First-principles data

## one Zn adatom on unsupported monolayer 1H-MoS₂ with both S sites of one vertical column occupied by O
r2SCAN+rVV10 results
remark: not checked against measurements
out-of-plane migration barrier through the layer from the landing site: 4.89 eV

## isolated Ca atom on defective free-standing ML 1T-PtSe₂ (one V_Se, upper Se sublayer)
rev-vdW-DF2 on r2SCAN+rVV10 geometries results
remark: not checked against measurements
Eb(top→bottom) through the sheet, referenced to the landing site: 1.88 eV
crossing barrier from the lower face to the upper face, with the landed adatom as initial state: 1.51 eV

## one S atom on a free-standing h-BN sheet, one layer thick, with a Stone–Wales bond-rotation defect, relaxed defect asymmetric between its two sides, one designated the upper
RPBE-D3(0) on r2SCAN+rVV10 geometries results
remark: r2SCAN+rVV10 missed the one such barrier measured; bonds of the sheet break open; new bonds form within the sheet; leaves out a step that changes one of the sheet's bonds; the atom heals the defect; only between two bound sites, not for getting free; partly strain, at r2SCAN+rVV10's lattice constant
penetration barrier from the upper side, relative to the initially adsorbed state: 2.30 eV
below-to-above crossing barrier from the landing site: 2.30 eV